Q: What does PET-OMat-S (machine-learned potential) give for LiTbNiSn (F-43m)?
A: The cell volume per atom is 17.7 A^3/atom.